Simulation summary

Within r2SCAN+rVV10, NiFeB [Pnma, #62] is found to have a density of states within about 0.4 eV of the Fermi level of 0.406 states/eV per atom, a spin polarisation near the Fermi level of -47.08 % and a largest spin moment on one atom of 2.688 μB.